DFT results

formula; case; functional; remark; orders of magnitude by which uptake on Ru(0001) is faster than on SiOCH at 150 °C
bare Ru(0001) vs. methylated a-SiO2 as a SiOCH model (2.8 nm⁻² Si-CH3, 1.4 nm⁻² OH); "initial uptake of tricarbonyl(trimethylenemethane)ruthenium after the inhibitor N,N-dimethylaniline (100 Pa; a full layer wherever it stays), p_precursor = 10 Pa"; transition-state theory on optB88-vdW//r2SCAN+rVV10 (no better than guessing on published processes); "r2SCAN+rVV10 missed its lab check on sticking probabilities; first steps on ideal surfaces, not a film's selectivity; one patch of a glass that a learned potential made; the slab may have a lower form; this approach missed its lab check on selectivity; uptake on Ru(0001) is rough; uptake on SiOCH may be too low"; -6.3